Simulation summary

## orthorhombic ScSi (space group Cmcm), Si vacancy defect (Vac_Si)
RPBE + dilute-defect thermodynamics results
remark: not checked against measurements; it's magnetic in only some functionals
low-temperature effective formation energy at exact stoichiometry: 1.94 eV

## tetragonal Zr2Si (space group I4/mcm), Zr vacancy defect (Vac_Zr)
RPBE + dilute-defect thermodynamics results
remark: not checked against measurements; it's magnetic in only some functionals
low-temperature effective formation energy at exact stoichiometry: 3.52 eV

## cubic RuAl (space group Pm-3m), Al vacancy defect (Vac_Al)
r²SCAN + dilute-defect thermodynamics results
remark: not checked against measurements; it's magnetic in only some functionals
low-temperature effective formation energy at exact stoichiometry: 3.31 eV

## Al8Mo3 (space group C2/m), Mo on Al's site, the 4i Al site whose nearest neighbor is Al at 2.68 Å, cell with β = 101°
RPBE + dilute-defect thermodynamics results
remark: not checked against measurements
low-temperature effective formation energy at exact stoichiometry: 1.71 eV

## cubic Al3Lu (space group Pm-3m), Lu vacancy defect (Vac_Lu)
RPBE + dilute-defect thermodynamics results
remark: not checked against measurements
low-temperature effective formation energy at exact stoichiometry: 1.10 eV

## orthorhombic HfAl (space group Cmcm), Hf vacancy defect (Vac_Hf)
RPBE + dilute-defect thermodynamics results
remark: not checked against measurements
low-temperature effective formation energy at exact stoichiometry: 2.72 eV

## CoSi2 (space group Fm-3m), interstitial Si, having pushed one Co off its site
r²SCAN + dilute-defect thermodynamics results
remark: not checked against measurements
low-temperature effective formation energy at exact stoichiometry: 1.43 eV

## tetragonal Re2Al (space group I4/mmm), Re interstitial (Re_i)
PBEsol + dilute-defect thermodynamics results
remark: not checked against measurements; a host atom left its site as it relaxed; may not be converged with the cell's size
low-temperature effective formation energy at exact stoichiometry: 8.12 eV

## tetragonal W5Si3 (space group I4/mcm), W vacancy defect (Vac_W), W at the 16k position
RPBE + dilute-defect thermodynamics results
remark: not checked against measurements
low-temperature effective formation energy at exact stoichiometry: 1.19 eV

## orthorhombic CaSi (space group Cmcm), Ca interstitial (Ca_i)
RPBE + dilute-defect thermodynamics results
remark: not checked against measurements
low-temperature effective formation energy at exact stoichiometry: 3.78 eV

## cubic Al2Lu (space group Fd-3m), Al interstitial (Al_i)
PBEsol + dilute-defect thermodynamics results
remark: not checked against measurements; a host atom left its site as it relaxed
low-temperature effective formation energy at exact stoichiometry: 3.77 eV

## orthorhombic RhSi (space group Pnma), Si vacancy defect (Vac_Si)
PBEsol + dilute-defect thermodynamics results
remark: not checked against measurements
low-temperature effective formation energy at exact stoichiometry: 2.21 eV

## monoclinic CuAl (space group C2/m), Al-on-Cu antisite defect (Al_Cu), Wyckoff position 2a of Cu, monoclinic cell with β = 125°
RPBE + dilute-defect thermodynamics results
remark: not checked against measurements
low-temperature effective formation energy at exact stoichiometry: 0.43 eV

## tetragonal Al3Ti (space group I4/mmm), Al vacancy defect (Vac_Al), Al sublattice 4d, Strukturbericht D0_22
PBEsol + dilute-defect thermodynamics results
remark: not checked against measurements
low-temperature effective formation energy at exact stoichiometry: 2.59 eV

## hexagonal Al5W (space group P6322), Al vacancy defect (Vac_Al), Al site, Wyckoff position 6g
PBEsol + dilute-defect thermodynamics results
remark: not checked against measurements
low-temperature effective formation energy at exact stoichiometry: 1.54 eV

## orthorhombic TiSi2 (space group Cmcm), Si interstitial (Si_i)
r²SCAN + dilute-defect thermodynamics results
remark: not checked against measurements
low-temperature effective formation energy at exact stoichiometry: 4.32 eV